DFT results

With r2SCAN+rVV10, we obtain for the reaction B-N + CH3OH → B-OCH3 + H-N of one molecule with one B-N bond in SiBCN (amorphous, 8 at% H, model formula Si28B24N54C8H10) (at one 1.44 Å bond picked as typical, with the attacked B bonded to 2 N and 1 C, and the leaving N to 2 B and 1 Si at angles of 117° and 121° to the bond) (remark: the glass is a bond-switching model; other bonds change too; this glass's gap and easiest reactions may be those of defects; counted from a lower form of the glass) a zero-point energy correction to the pre-reaction complex energy (relative to the free gas and the empty glass) of 0.06 eV.